First-principles data

At the DFT (PBEsol) level, the (100) surface of tetragonal BaO2 [I4/mmm] (9.4 Å film) shows an E$_{vac}$ − E$_{VBM}$ of 3.35 eV.
At the HISS+SOC level, the (110) surface of Cs5HBr4 [I4/mmm] (10.7 Å film) shows a computed E$_g$ of 3.72 eV.
According to DFT (r2SCAN), the point defect Hg$_\text{Al}$ in Al$_2$Co$_3$Mn [P4/mmm] (1 out of 8) has an a-axis length of 2.883 Å, a lattice parameter c of 8.550 Å, a mean dopant-site bond length (CN = 8) of 2.567 Å and a volume change per atom of 3.007 %.
At the hybrid DFT (HSE06) level, the point defect Ge$_\text{P}$ (site 2 of 3) in Al$_5$P$_3$AsSb [R3m] (1 out of 12) (remark: doubtful) shows a computed maximum bandgap in the neighbourhood of the Fermi energy of 1.048 eV, a total magnetic moment per cell of 0.000 Bohr magnetons and a highest spin moment of any atom of 0.000 Bohr magnetons.
At the r2SCAN+D3(BJ) level, a (010)-oriented surface of AgOF [C2/m] (4.8 Å thick) shows a computed E$_g$ (direct) of 0.497 eV.
At the hybrid DFT (HSE06) level, ZnMgSc$_6$O$_2$ [Fm-3m] shows a B$_0$ of 98 GPa.
At the LDA+U level, NiC$_2$N$_2$S$_2$ [C2/m] shows a magnetic moment per atom of 0.29 μ_B/atom.
At the DFT (PBEsol) level, the (0001) surface of RhAl3 [P63/mmc] (11.6 Å film) shows a computed E$_g$ of 0.00 eV.
At the DFT (PBEsol) level, the (010) surface of Sr3MgIn [Cmcm] (11.0 Å film) shows an average DOS within approximately ±0.2 eV of the Fermi level of 0.766 states/eV per atom.
At the DFT (r2SCAN) level, a (100)-oriented surface of AlGaZn$_2$La [Imm2] (10.5 Å thick) shows a mean distance to the closest neighbouring atom of 2.678 Å, a distance between the top and bottom atomic planes of the slab of 8.741 Å and a separation of the closest pair of atoms of 2.494 Å.
According to N12-SX, K$_3$Cl$_2$I [P-3m1] has a computed E$_g$ (direct) of 4.601 eV.
At the MS0 level, the neutral point defect Hf$_\text{i}$ in VHfBr$_6$ [P-31m] (supercell of 24 atoms) shows a total magnetic moment per cell of 9.002 Bohr magnetons and a highest spin moment of any atom of 2.479 Bohr magnetons.